## Li2InAlSe2S2 [C2, No. 5]
mBEEF results
remark: doubtful: it includes the strain energy of another functional's geometry
formation energy: -1.21 eV/atom

## BaSnS3 [R-3c, No. 167]
revTPSS results
formation energy: -1.14 eV/atom

## Sc2Ti2BiSb [I4mm, No. 107]
r2SCAN+rVV10 results
formation energy: -0.67 eV/atom

## Mg2CdZn2Te5 [R3m, No. 160]
HSE06 hybrid DFT results
formation energy: -0.77 eV/atom

## KNO3 [R32, No. 155]
DFT (PBEsol) results
formation energy: -1.11 eV/atom
observed: KNO3 (rhomb): formation enthalpy -494.5 kJ/mol (298 K)

## BaN6 [P21/m, No. 11]
PBEsol+SOC results
remark: doubtful: it includes the strain energy of another functional's geometry
formation energy: -0.30 eV/atom
observed: formation enthalpy -22.2 kJ/mol (298 K)

## ordered Sc0.5In0.5N [R3m, No. 160]
LAK results
remark: doubtful: it includes the strain energy of another functional's geometry
formation energy: -0.98 eV/atom

## Ta2Ga [P63/mmc, No. 194]
r2SCAN meta-GGA results
formation energy: -0.15 eV/atom